Calculations on the aqueous cleavage of the Hf-O bond of Hf(OH)3-OAl(OH)2(H2O) (a cluster model of doped or mixed HfO2) by water (3 further explicit waters, in pure water, hydrolysis) with ωB97M-V/C-PCM//B3LYP-D4 (remark: this method missed its lab check; the metal has fewer neighbors than in many solids, so may react far more easily than its film; the metal may hold too few waters; ωB97M-V's barriers on metals are below measured ones; forms with a further bridge, which can be much lower, were left out) yield a Δ‡G at 25 °C (greatest increase from the reactants or any preceding local minimum) of 66.0 kJ/mol and a log10 of the Eyring rate constant per bond (s⁻¹) in pure water at 25 °C of 1.2.
With r²SCAN-D4/SMD//B3LYP-D4, we obtain for the aqueous cleavage of the Si-O bond of Si(CH3)(OH)2-OSiH3 (a cluster model of a low-k organosilicate) by H2O2 (keeping its O-O bond) (3 further explicit waters, etchant at 1 mol/L, an alternative to the lowest path found, associative path) (remark: this method missed its lab check) a Δ‡G at 25 °C (greatest increase from the reactants or any preceding local minimum) of 84.6 kJ/mol.
Calculations on the cleavage of the Si–O bond in the Hf silicate model cluster SiF3-OHf(OH)3 by aqueous OH⁻ (3 further explicit waters, etchant at 1 mol/L, associative path) with LC-ωPBE-D3(BJ)/SMD//B3LYP-D4 (remark: this method missed its lab check; the metal has fewer neighbors than in many solids, so may react far more easily than its film; the metal may hold too few waters; forms with a further bridge, which can be much lower, were left out) yield a Δ‡G at 25 °C (greatest increase from the reactants or any preceding local minimum) of 45.1 kJ/mol and a log10 of the reaction rate per bond in 1/s from the Eyring equation at 25 °C with 1 M etchant of 4.9.
With ωB97M-V/SMD//B3LYP-D4, we obtain for the reaction in which aqueous H2O2 retains its O–O bond while splitting the Nb–N bond of a NbO(OH)2-NHNbO(OH)2 cluster mimicking an oxidized niobium nitride surface (3 further explicit waters, etchant at 1 mol/L, a path on which the metal first binds the new group) (remark: this method missed its lab check; the metal has fewer neighbors than in many solids, so may react far more easily than its film; the metal may hold too few waters; ωB97M-V's barriers on metals are below measured ones; forms with a further bridge, which can be much lower, were left out) a Δ‡G at 25 °C (greatest increase from the reactants or any preceding local minimum) of 7.5 kJ/mol and a log10 of the reaction rate per bond in 1/s from the Eyring equation at 25 °C with 1 M etchant of 11.5.
With ωB97M-V/C-PCM//B3LYP-D4, we obtain for the reaction in which H3PO4 cleaves the B–O bond of the borosilicate glass model fragment B(OH)2-OSi(OH)3 in an aqueous medium (4 further explicit waters, etchant at 1 mol/L, associative path) (remark: this method missed its lab check) a Δ‡G at 25 °C (greatest increase from the reactants or any preceding local minimum) of 55.3 kJ/mol and a log10 of the reaction rate per bond in 1/s from the Eyring equation at 25 °C with 1 M etchant of 3.1.
Calculations on the NH3-assisted Si-N hydrolysis step in aqueous etching of SiCN (modeled by the Si(CH3)(OH)2-NHSiH3 cluster) (3 further explicit waters, etchant at 1 mol/L, associative path) with PBE0-D3(BJ)/SMD//B3LYP-D4 (remark: this method missed its lab check; ωB97M-V's Si-N barriers are far below those from measured etch rates) yield a Δ‡G at 25 °C (greatest increase from the reactants or any preceding local minimum) of 74.8 kJ/mol and a log10 of the reaction rate per bond in 1/s from the Eyring equation at 25 °C with 1 M etchant of -0.3.
Calculations on the silicon nitride wet-etch step in which two HF molecules cleave the Si-N bond of the model cluster Si(NHSiH3)F2-NHSiH3 in water (3 further explicit waters, etchant at 1 mol/L, its parts already together, an alternative to the lowest path found, associative path) with ωB97M-V/SMD//B3LYP-D4 (remark: this method missed its lab check; rough, as a constrained structure stands in for a saddle; ωB97M-V's Si-N barriers are far below those from measured etch rates) yield a Δ‡G at 25 °C (greatest increase from the reactants or any preceding local minimum) of 48.0 kJ/mol.
With ωB97M-V/C-PCM//B3LYP-D4, we obtain for Si–N bond cleavage by aqueous H2PO4⁻ in the silicon nitride cluster model Si(NHSiH3)(OH)2-NHSiH3 (3 further explicit waters, etchant at 1 mol/L, associative path) (remark: this method missed its lab check; ωB97M-V's Si-N barriers are far below those from measured etch rates) a Δ‡G at 25 °C (greatest increase from the reactants or any preceding local minimum) of 57.7 kJ/mol and a log10 of the reaction rate per bond in 1/s from the Eyring equation at 25 °C with 1 M etchant of 2.7.
Calculations on aqueous Si-N bond rupture in SiF3-N(SiH3)2 (cluster model of Si3N4) through O-attack by NH2OH (3 further explicit waters, etchant at 1 mol/L, associative path) with LC-ωPBE-D3(BJ)/SMD//B3LYP-D4 (remark: this method missed its lab check; ωB97M-V's Si-N barriers are far below those from measured etch rates) yield a largest free energy barrier at 25 °C measured from the reactants or any preceding on- or off-pathway minimum of 65.5 kJ/mol and a log10 of the reaction rate per bond in 1/s from the Eyring equation at 25 °C with 1 M etchant of 1.3.
With r²SCAN-D4/SMD//B3LYP-D4, we obtain for the aqueous cleavage of the Si-Si bond of SiF2-Si on an edge of a ten-atom cage cut from silicon and capped with H, as on a (100) face (a cluster model of silicon) by acid hydrolysis with H3O⁺ (3 further explicit waters, etchant at 1 mol/L, associative path) (remark: this method missed its lab check; rough, as its top isn't a saddle; probably too high, as the hydronium must stay beside the bond) a Δ‡G at 25 °C (greatest increase from the reactants or any preceding local minimum) of 133.7 kJ/mol and a log10 of the reaction rate per bond in 1/s from the Eyring equation at 25 °C with 1 M etchant of -10.6.
Calculations on the aqueous cleavage of the Si-C bond of SiF3-CH2Cl (a cluster model of a low-k film, as made or after a plasma) by acid hydrolysis with H3O⁺ (3 further explicit waters, etchant at 1 mol/L, associative path) with r²SCAN-D4/SMD//B3LYP-D4 (remark: this method missed its lab check; probably too high, as the hydronium must stay beside the bond) yield a Δ‡G at 25 °C (greatest increase from the reactants or any preceding local minimum) of 159.1 kJ/mol and a log10 of the reaction rate per bond in 1/s from the Eyring equation at 25 °C with 1 M etchant of -15.1.
With ωB97M-V/SMD//B3LYP-D4, we obtain for the HF2⁻-mediated aqueous cleavage of the Ge-Ge bond of GeH-Ge at a cage corner, in a ten-atom germanium cluster model capped with H mimicking a (111) face (3 further explicit waters, etchant at 1 mol/L, direct path with no adduct) (remark: this method missed its lab check; rough, as its top isn't a saddle; ωB97M-V's barriers for Ge and SiGe are far above those from measured etch rates) a Δ‡G at 25 °C (greatest increase from the reactants or any preceding local minimum) of 148.3 kJ/mol, a log10 of the reaction rate per bond in 1/s from the Eyring equation at 25 °C with 1 M etchant of -13.2 and an Eyring log(k2/M⁻¹ s⁻¹) per bond at 25 °C and infinite dilution of -13.2.